First-principles data

Task: estimate the harmonic transition-state theory on RPBE//rev-vdW-DF2 result for the F-transfer step from adsorbed RuOF3 to the Ru(0001) surface, RuOF3* → RuOF2* + F*.
Answer: log10(kf/s⁻¹) at 200 °C 7.8, log10(kf/s⁻¹) at 300 °C 8.6, log10(kf/s⁻¹) at 400 °C 9.2 and log10 of the reverse rate constant in s⁻¹ at 300 °C, per site at unit coverages 6.8